HfZr5GaSb2 in #38
functional: DFT (PBEsol)
bulk modulus K: 124 GPa

SrPd2As2P2 in #71
functional: DFT (PBEsol)
bulk modulus K: 90 GPa

Mg4Au5Cu in #123
functional: PET-OMat-S (machine-learned potential)
bulk modulus K: 87 GPa

HfTiCrIr in #139
functional: MACE-MPA-0 (machine-learned potential)
bulk modulus K: 160 GPa